Se4O7 (P21, monoclinic) | r2SCAN+rVV10 | net magnetic moment μ 0.00 Bohr magnetons per atom
TaNBrCl (C2/m) | r2SCAN+rVV10 | net magnetic moment μ 0.00 Bohr magnetons per atom
Rb4MgO3 (P21/c) | r2SCAN+rVV10 | enthalpy of formation -1.55 eV/atom
AgIn5Hf2(BO3)8 (P-1, triclinic) | r2SCAN meta-GGA | net magnetic moment μ 0.00 Bohr magnetons per atom
AlCrO3 (R-3, rhombohedral), start: r²SCAN | spin-polarised G0W0 from r2SCAN | energy separation from the CBM up to the lowest empty d state in one-shot GW on r2SCAN 0.00 eV
RaGa4O7 (P63/m, hexagonal) | a search for surface states (r2SCAN) (remark: may differ on a face or cut of like energy) | calculated total in-gap energy width of surface states 0.51 eV | calculated extension of filled surface states into the gap from the valence band edge 0.39 eV | calculated extent of unoccupied surface states into the band gap 0.13 eV
Mg2SnIrSbO8 (C2, monoclinic), (100) face | r2SCAN meta-GGA | E_vac − E_VBM 4.61 eV
Sc2Te2S (R-3m, rhombohedral) | r2SCAN meta-GGA | volume 27.0 A^3/atom
Cs3BiO3 (P213, cubic), (110) face | r2SCAN meta-GGA | E_vac − E_VBM 3.62 eV
KSrLaV2O8 (R3m, rhombohedral) | r2SCAN meta-GGA | volume 14.0 A^3/atom
Zn2Ga4Cr3Te12 (C2/m) | r2SCAN+rVV10 | mass density 5.69 g/cm3 | E_compound − E_competing phases 6 meV/atom | atomisation energy per atom 3.15 eV/atom | total DOS at the Fermi energy 0.23 per eV per atom
V3O (P42/mnm, tetragonal) | r2SCAN meta-GGA | mass density 6.07 g/cm3 | E_compound − E_competing phases 73 meV/atom | atomisation energy per atom 5.31 eV/atom | total DOS at the Fermi energy 0.53 per eV per atom